Computed values

LC-ωPBE-D3(BJ)/SMD//B3LYP-D4 gives the aqueous cleavage of the Mo-O bond of MoO2(OH)-OMoO2OH (a cluster model of MoO3) by H2O2 (keeping its O-O bond) (3 further explicit waters, etchant at 1 mol/L, a path on which the metal first binds the new group) (remark: this method missed its lab check; in ωB97M-V/SMD it lies below a neighboring minimum, so is no barrier from that side; includes the metal's uptake of water; the metal may hold too few waters; forms with a further bridge, which can be much lower, were left out) a ΔG(separated reactants → TS2) at 25 °C (H transfer) of 28.0 kJ mol⁻¹. r2SCAN on r2SCAN+rVV10 geometries gives an F atom (in a molecule with no bond to the surface; bonded to S; F-S 1.55 Å; one of 2 alike) of intact adsorbed SF4 on a-Al<sub>2</sub>O<sub>3</sub> with OH coverage of 7.2 nm⁻² (adsorption density 0.90 nm⁻²) (remark: one small patch, and a learned potential made the glass; the surface is metastable, as it has a lower form; partly dissociated, with a bond stretched by over 18%; at best metastable, as a reacted form is lower; less sure, as electrons probably drifted into a level that the hole pulls down) a final-state partial charge on F from Bader analysis, including the charge of the core hole of 0.04 e and a Bader electron gain ΔN of the adsorbate in response to core ionization (overestimates the transferred charge) of 0.30.